{"formula": "Rb9Pt2C4I5", "sg": "C2/m", "xc": "r2SCAN+rVV10", "formation energy [eV/atom]": -0.88}
{"formula": "Cs3CoFe3O8", "sg": "P3m1", "xc": "HSE", "formation energy [eV/atom]": -1.56}
{"formula": "FeIn2GaAlO6N", "sg": "P63mc", "xc": "r2SCAN+U", "formation energy [eV/atom]": -1.92}
{"formula": "ThVO4", "sg": "I41/amd", "xc": "HSE", "formation energy [eV/atom]": -3.31}
{"formula": "LaMgAsS4", "sg": "C2", "xc": "r2SCAN+rVV10", "formation energy [eV/atom]": -1.44}
{"formula": "MoAl4C3", "sg": "P-1", "xc": "r²SCAN", "formation energy [eV/atom]": -0.09}
{"formula": "Sc2TaS5", "sg": "P2/c", "xc": "r2SCAN+rVV10", "formation energy [eV/atom]": -1.81}
{"formula": "SnSe3", "sg": "P2", "xc": "r2SCAN+rVV10", "formation energy [eV/atom]": -0.31}
{"formula": "CaMnN2", "sg": "P21/c", "xc": "r²SCAN", "formation energy [eV/atom]": -0.83}
{"formula": "Zn2TiMoN4", "sg": "R3m", "xc": "r²SCAN", "formation energy [eV/atom]": -0.70}
{"formula": "SrAgNbO4", "sg": "P3", "xc": "r²SCAN", "formation energy [eV/atom]": -2.47}
{"formula": "SiTe3", "sg": "R3", "xc": "r2SCAN+rVV10", "formation energy [eV/atom]": 0.03}
{"formula": "Hf2SnO5", "sg": "Pca21", "xc": "r2SCAN+rVV10", "formation energy [eV/atom]": -3.24}
{"formula": "Zr2S5", "sg": "R-3m", "xc": "r2SCAN+rVV10", "formation energy [eV/atom]": -1.48}
{"formula": "La2NiSnS6", "sg": "P21/c", "xc": "r2SCAN+rVV10", "formation energy [eV/atom]": -1.51}
{"formula": "Sr3PdZn2Sb4", "sg": "Cm", "case": "no spin", "xc": "r²SCAN", "formation energy [eV/atom]": -0.81}
{"formula": "MoCoP4", "sg": "P21212", "xc": "r2SCAN+rVV10", "formation energy [eV/atom]": -0.35}
{"formula": "MgGaAlSnAs4", "sg": "Pc", "xc": "r2SCAN+rVV10", "formation energy [eV/atom]": -0.45}
{"formula": "Al3Si", "sg": "Pmma", "xc": "r²SCAN", "formation energy [eV/atom]": 0.06}
{"formula": "Li3ScNi2", "sg": "Cm", "xc": "r²SCAN", "formation energy [eV/atom]": -0.21}
{"formula": "TiWO5", "sg": "Cc", "xc": "r2SCAN+rVV10", "formation energy [eV/atom]": -2.72}
{"formula": "Fe2O(SO4)2", "sg": "C2/m", "xc": "r2SCAN+U+rVV10", "formation energy [eV/atom]": -1.60}
{"formula": "BaMnGa3", "sg": "Pm-3m", "xc": "SCAN", "formation energy [eV/atom]": -0.37}
{"formula": "Ca2CrOsO6", "sg": "P21/c", "xc": "r²SCAN", "formation energy [eV/atom]": -2.45}